DFT results

O vacancy with 2 N in place of 2 O beside it near the interface of orthorhombic Hf0.5Zr0.5O2(100) on amorphous Al2O3, depth in a-Al2O3 = 0.7 Å, relative to interface 1 | r2SCAN (remark: one site in one model; the same calculation in HSE06 missed its lab check) | defect charge transition energy (+2/0) above the valence band edge of orthorhombic Hf0.5Zr0.5O2 1.67 eV